compound & case & functional & remark & result \\
\hline
H-covered Si(001)-2×1 & reaction H* + H* → H2(g) (recombinative desorption; both atoms leave one Ge atom) with both atoms from the first of two neighbouring top atoms that aren't dimerised (GeH-H and GeH-H), 2.36 nm² cell & rev-vdW-DF2//r2SCAN+rVV10 & not checked against measurements & reaction energy (to the separated products) 0.67 eV; reaction energy (to the adsorbed products, before desorption) 0.89 eV \\
the gas-phase dissociative ionization e⁻ + TiF(NH2) → Ti(NH2) + F⁺ + 2 e⁻ & - & r2SCAN-D4//ωB97X-D3(BJ) & not checked against measurements & thermochemical threshold energy at 0 K 24.05 eV \\